Calculated properties

When Pd₂ZrAl intermetallic (P4/mmm, no. 123) is calculated with r²SCAN, the computed VBM–CBM gap is 0.00 eV. In experiments on Pd2ZrAl (Heusler, Fm-3m), the band gap is 0 eV (a metal, no gap). We ran r²SCAN on Hf₂CoNi₉ intermetallic (P4/mmm, no. 123) and found that its computed VBM–CBM gap is 0.00 eV. We ran r²SCAN on Eu₂Mg(BO₃)₂ (C2/m, no. 12) and found that its computed VBM–CBM gap is 0.60 eV. We ran HSE on Zn₂SiSe₄ (I4̄2m, no. 121) and found that its computed VBM–CBM gap is 3.12 eV.